InMg2CuSe4 in Cm, hole-type charge carriers by r²SCAN with spin–orbit coupling (remark: The undoped crystal's own electrons and holes change the coefficient by 10 μV/K or more up to 10¹⁸ per cm³ at 300 K, up to 10¹⁹ at 600 K and up to 10²⁰ at 900 K, and the second set's often at heavier doping and lower temperature too. Those values, of which some even have their sign reversed, hang on the gap, and on giving electrons and holes the same relaxation time. r2SCAN usually makes a gap too narrow. HSE06 gives these bands a gap of 1.02 eV) => Seebeck coefficient at 600 K (doping 1e+18 per cm³) -127 μV/K, Seebeck coefficient at 600 K (doping 1e+19 per cm³) 224 μV/K, Seebeck coefficient at 600 K (doping 1e+20 per cm³) 272 μV/K, Seebeck coefficient at 600 K (doping 1e+21 per cm³) 104 μV/K
Sn2Sr5P6 in Pbam, electrons in the conduction band by r²SCAN with spin–orbit coupling (remark: The undoped crystal's own electrons and holes change the coefficient by 10 μV/K or more up to 10¹⁸ per cm³ at 900 K, and the second set's often at heavier doping and lower temperature too. Those values hang on the gap, and on giving electrons and holes the same relaxation time. r2SCAN usually makes a gap too narrow. HSE06 gives these bands a gap of 1.02 eV) => Seebeck coefficient at 600 K (doping 1e+18 per cm³) -444 μV/K, Seebeck coefficient at 600 K (doping 1e+19 per cm³) -261 μV/K, Seebeck coefficient at 600 K (doping 1e+20 per cm³) -128 μV/K